compound; symmetry; case; functional; remark; result
TaNbP2O10; Amm2; -; WC; -; E_form -2.38 eV per atom
Mg3ZnSe3Te; Cm; -; MACE-MPA-0 (machine-learned potential); -; K_0 44 GPa
platinum indium carbide (Pt3InC); Pm-3m; -; vdW-DF3-opt2; -; V/N 15.1 A^3/atom
YSeF (yttrium selenide fluoride); P-6m2; -; r2SCAN; -; electron effective mass m* 0.33 m_0
MgHfZnGa; Pmmm; on the lattice of MgTiZnGa; PET-OMat-S (machine-learned potential); without LO-TO splitting; highest-frequency Γ mode without LO–TO splitting 322 cm⁻¹
SrTiO3 (strontium titanium oxide); P21/m; under uniaxial strain of +1.5% in the [001] direction; r2SCAN; -; longest center-to-vertex distance in the Ti coordination polyhedron 2.014 Å
Ge5Si; I-4m2; +0.8% biaxial strain in the (001) plane; HSE06; -; perpendicular strain ε_⊥ along the (001) normal -0.422 %
potassium lanthanum yttrium oxide (K2LaYO4); P2/m; +1.12% shear, axes [010] and [001]; vdW-DF3-opt2; -; "E_strain 0.234 meV per atom; shear stress σ_s 0.388 GPa"